Calculated properties

r²SCAN run on amorphous InGaZnO4, O atom (bonded to 2 Ga and 1 Zn; 3.00 Å from the defect) at interstitial H (charge +1; as a hydroxyl; nearest metals In at 2.6 Å, Ga at 2.7 Å, Zn at 2.7 Å, Zn at 2.8 Å and Ga at 3.0 Å) (remark: such values missed their lab check; a learned potential made the glass) finished: NQCC C_Q for ¹⁷O = 5.08 MHz, electric-field-gradient (EFG) asymmetry η = 0.28